DFT results

## Ni<sub>3</sub>Se<sub>8</sub> (R-3, rhombohedral)
DFT (PBEsol) results
net magnetic moment: 0.00 μB per atom

## BiDyTe (P4/nmm, tetragonal)
r²SCAN+rVV10 results
bulk modulus: 65 GPa

## Al<sub>4</sub>NiSr (Cmcm, orthorhombic)
DFT (r2SCAN) results
formation energy: -0.36 eV per atom

## Tl2SiS3 (P-1)
r²SCAN+rVV10 results
volume: 25.8 Å³ per atom

## Hf4Al3 (P6/mmm)
r²SCAN+rVV10 results
shear modulus: 100 GPa
Young's modulus: 237 GPa

## CaHfIr (P4/nmm)
DFT (r2SCAN) results
formation energy: -0.68 eV per atom

## PS<sub>4</sub>SrTl (Pnma, orthorhombic)
DFT (r2SCAN) results
density: 4.09 g/cm³
energy above competing phases: -15 meV/atom
cohesive energy: 3.81 eV/atom

## PdRu11O48 (C2)
r²SCAN+rVV10 results
density: 3.84 g/cm³
energy above competing phases: 188 meV/atom
cohesive energy: 4.13 eV/atom

## fersmite (calcium metaniobate), (010) surface plane
r²SCAN+rVV10 results
surface energy: 1.11 J/m²

## In2Ta2NbS6 (R32)
r²SCAN+rVV10 results
net magnetic moment: 0.00 μB per atom

## Zr7Pt10 (Cmce)
MS2 results
density: 14.23 g/cm³
states at Fermi level: 0.57 per eV per atom

## Al<sub>4</sub>Zr<sub>5</sub> (P6<sub>3</sub>/mcm, hexagonal), (10-10) surface plane
DFT (r2SCAN) results
adsorption energy of H by r2SCAN: -1.32 eV

## Ga<sub>4</sub>InRh<sub>5</sub> (P4/mmm, tetragonal)
DFT (r2SCAN) results
shear modulus: 81 GPa
Young's modulus: 214 GPa

## spinel CdFe2O4 (Fd-3m), neutral O vacancy, O-rich
r²SCAN+U results
formation energy: 3.97 eV

## Ru<sub>2</sub>S<sub>3</sub>Se (P2<sub>1</sub>, monoclinic), Bi atom occupying a Ru lattice site (BiRu)
the study of a defect (r²SCAN, against HSE06's band edges) results
defect's formation energy in mid-gap, under the growth that favours it: 2.61 eV
defect's formation energy in mid-gap on its cheapest site, under the growth that favours it: 2.61 eV

## Ba<sub>2</sub>CoO<sub>7</sub>Si<sub>2</sub> (P-42<sub>1</sub>m, tetragonal)
hybrid DFT (HSE06) results
theoretical band gap: 4.65 eV